{"compound": "Au₂HgSiS₂Se₂", "space_group": "C2", "method": "GGA-PBEsol", "static dielectric constant": 12.1}
{"compound": "K₄CdAsP", "space_group": "R3m", "method": "GGA-PBEsol", "remark": "doubtful", "static dielectric constant": 8.6}
{"compound": "Cs₂LiAlCl₆", "space_group": "Fm-3m", "method": "r2SCAN meta-GGA", "static dielectric constant": 26.8}
{"compound": "ordered Ba₀.₅Sr₀.₅HfO₃", "space_group": "R3", "method": "GGA-PBEsol", "static dielectric constant": 13.9}
{"compound": "ordered MgS₀.₈Te₀.₂", "space_group": "R3m", "method": "GGA-PBEsol", "remark": "doubtful", "static dielectric constant": 7.3}
{"compound": "ordered NaMg₀.₅Hg₀.₅F₃", "space_group": "R3", "system": "+0.5% uniaxial strain along [1-100]", "method": "r2SCAN meta-GGA", "static dielectric constant": 6.4}
{"compound": "Cs₂PbCl₂At₂", "space_group": "I4/mmm", "system": "at 1.5 GPa", "method": "r2SCAN meta-GGA", "static dielectric constant": 8.9}
{"compound": "KLi₂SbS₄", "space_group": "I-42m", "system": "+3% shear strain between [110] and [001]", "method": "GGA-PBEsol", "static dielectric constant": 8.0}
{"compound": "K₃TeF", "space_group": "Pm-3m", "method": "GGA-PBEsol", "static dielectric constant": 9.2}
{"compound": "Na₂MgGeTe₄", "space_group": "I-4", "method": "r2SCAN meta-GGA", "remark": "doubtful: it relaxed to a cell whose proportions differ from the given one's by over 8%", "static dielectric constant": 9.1}
{"compound": "Rb2PdS2", "space_group": "Immm", "system": "-0.5% uniaxial strain along [100]", "method": "r2SCAN meta-GGA", "static dielectric constant": 8.4}
{"compound": "Zn3MoN4", "space_group": "Pmn21", "system": "-3% biaxial strain in the (001) plane, other dimensions held", "method": "r2SCAN meta-GGA", "static dielectric constant": 12.6}
{"compound": "Rb₆Cl₂IBr₃", "space_group": "C2", "method": "r2SCAN meta-GGA", "static dielectric constant": 5.2}
{"compound": "ordered SrSn₀.₂₅Si₀.₅Ge₀.₂₅O₃", "space_group": "P1", "method": "GGA-PBEsol", "static dielectric constant": 10.5}
{"compound": "LiAgTe", "space_group": "Cmme", "method": "GGA-PBEsol", "static dielectric constant": 8.6}
{"compound": "ordered Mg₀.₂₅Cd₀.₂₅Zn₀.₅Te₀.₂₅Se₀.₇₅", "space_group": "Cm", "system": "+1.5% shear strain between [010] and [001]", "method": "GGA-PBEsol", "remark": "doubtful", "static dielectric constant": 10.1}
{"compound": "beta-Al₂TiO₅", "space_group": "Cmcm", "method": "r2SCAN meta-GGA", "static dielectric constant": 14.3}
{"compound": "MgSiS₃", "space_group": "R-3", "method": "r2SCAN meta-GGA", "static dielectric constant": 13.6}
{"compound": "ZnSeF", "space_group": "C2", "method": "r2SCAN meta-GGA", "static dielectric constant": 6.2}
{"compound": "Na₂CaPbBr₆", "space_group": "R3", "method": "GGA-PBEsol", "static dielectric constant": 9.0}
{"compound": "Zn₄InGaO₇", "space_group": "P6₃/mmc", "system": "+3% uniaxial strain along [1-100]", "method": "GGA-PBEsol", "remark": "doubtful", "static dielectric constant": 11.5}
{"compound": "LiBO₂", "space_group": "Cc", "method": "GGA-PBEsol", "static dielectric constant": 5.1}
{"compound": "ordered Ge₀.₂Si₀.₈C", "space_group": "I-4", "method": "GGA-PBEsol", "static dielectric constant": 10.6}
{"compound": "Ba4As2HBr", "space_group": "R-3m", "system": "-1.5% biaxial strain in the (0001) plane", "method": "r2SCAN meta-GGA", "static dielectric constant": 17.4}